DFT results

Compound, Symmetry, Case, Method, Remark, Result
SnGeSi2O8, "Cmm2, no. 35", -, r2SCAN, -, energy of formation -2.31 eV/atom
Cd6S5Se, "P3m1, no. 156", "V_Cd^{×} (site 6 of 6), 36-atom cell", PBEsol, -, calculated widest gap near the Fermi level 0.853 eV; calculated gap between filled and empty levels 0.000 eV
PtPdTe2S2, "Pm, no. 6", -, PBE+D3(BJ), -, density of states within about 0.4 eV of the Fermi level 0.354 states/eV per atom
full-Heusler NbFe2Al, Fm-3m, "(110) surface, 4.2 Å film", PBE, doubtful, mean distance to the nearest neighbour 2.405 Å; distance between the film's outermost nuclei 2.283 Å; shortest distance between two atoms 2.369 Å
PbAs2Se2Te2, "R-3m, no. 166", "As_Pb^{×}, 28-atom cell", rVV10, -, mean outward shift of the defect site's first shell of neighbours -0.146 Å; largest shift of a host atom 0.220 Å
TiMo3CN(100) slab, "Imm2, no. 44", 4.3 Å film, LDA, doubtful: it includes the strain energy of another functional's geometry, surface energy 2.59 J/m2
InGa3N4, "Pmn21, no. 31", "Sn_Ga (site 3 of 3), 16.7% Sn", PBEsol, -, lattice constant a 3.306 Å; lattice constant b 11.58 Å; lattice constant c 5.419 Å; mean distance from the doped site to its 4 nearest neighbours 2.115 Å; change in volume per atom 5.452 %
TaVO5(010) slab, "P21/m, no. 11", 5.6 Å film, r²SCAN+rVV10, -, calculated band gap 2.44 eV
Mg3ZnO4, P4/mmm, "(110) surface, 8.5 Å film", HSE06, -, electron affinity 2.09 eV
Ge2TeSe, "Pmc21, no. 26", -, GLLB-SC, -, hole mass (harmonic mean over directions) 0.309 m_e
Ge3Sn, P3m1, "Ga substituting for Ge (next to 1 Ge and 3 Sn), 1 in 27", PBE, -, density of states within about 0.4 eV of the Fermi level 0.134 states/eV per atom
GaAl2, "C2/m, no. 12", -, PBE, -, lattice constant a 14.90 Å; lattice constant b 2.968 Å; lattice constant c 4.890 Å; density 3.979 g/cm³; mean distance to the nearest neighbour 2.852 Å; β of the conventional cell 107.3 °